Computed values

Ba₂ScTaO₆ (Amm2), substitutional P on the O site (next to 2 Ta), 1-in-18 replacement by WC -> total magnetic moment per cell 1 μB, max. atomic spin moment m_s 0.668 μB
Ti3VO8 (Cmmm), neutral O vacancy (site 2 of 3), 24-atom cell by HSE06 hybrid DFT -> total magnetic moment per cell 4 μB, max. atomic spin moment m_s 1.390 μB
KLaTi₂O₆ (Cm), neutral Ti-site vacancy (site 1 of 2), 30 atoms/cell by DFT (PBE) -> total magnetic moment per cell 4 μB, max. atomic spin moment m_s 0.610 μB
perovskite potassium nickel trifluoride (Pm3̄m), neutral Ni-site vacancy, 40 atoms/cell by r²SCAN+rVV10 -> total magnetic moment per cell 0.000 μB, max. atomic spin moment m_s 1.684 μB
In₃GaSe₃S (P3m1), substitutional Sb on the Se site (site 2 of 3), 1-in-12 replacement by PBE+D3 (remark: doubtful) -> total magnetic moment per cell 0.219 μB, max. atomic spin moment m_s 0.085 μB
ordered Cd₀.₂₅Zn₀.₇₅O (P3m1), substitutional Cu on the Zn site (site 2 of 3), 1-in-12 replacement by DFT (PBE) -> total magnetic moment per cell 1.062 μB, max. atomic spin moment m_s 0.564 μB
Sr2ZrSnO6 (I4/m), neutral Zr-on-Sr antisite, 30-atom cell by DFT (PBE) (remark: doubtful: the moment doesn't fit the electron count, so bands are partly filled on this k-mesh) -> total magnetic moment per cell 1.212 μB, max. atomic spin moment m_s 0.594 μB
NiO (nickel(II) oxide) (R3̄m), neutral Ni-site vacancy, 28 atoms/cell by DFT (PBE) -> total magnetic moment per cell 0.000 μB, max. atomic spin moment m_s 1.421 μB
B3 titanium monocarbide, neutral native Ti interstitial, 54 atoms/cell by DFT (PBEsol) (remark: doubtful: the moment doesn't fit the electron count, so bands are partly filled on this k-mesh) -> total magnetic moment per cell 2.227 μB, max. atomic spin moment m_s 0.267 μB
Rb₄TiSe₄ (P4̄3m), neutral native Rb interstitial, 36 atoms/cell by DFT (PBEsol) (remark: doubtful) -> total magnetic moment per cell 0.003 μB, max. atomic spin moment m_s 0.001 μB
GaAl₂N₃ (P3m1), substitutional Cd on the Ga site, 1-in-4 replacement by PBEsol0 (remark: doubtful) -> total magnetic moment per cell 1 μB
Al4TeSeS2 (P3m1), Cl substituting for S (site 1 of 2), 1 in 8 by r²SCAN+rVV10 (remark: doubtful) -> total magnetic moment per cell 0.125 μB, max. atomic spin moment m_s 0.006 μB